Simulation summary

With MACE-MPA-0 (machine-learned potential), we obtain for Ti₃NbB₄ (Pm, #6) a formation energy from the elements of -0.84 eV per atom.

With MACE-MPA-0 (machine-learned potential), we obtain for Ti₂SnO₆ (C222, #21) a lowest q = 0 optical phonon frequency ν_opt (minus sign if imaginary) of -58.25 cm^-1.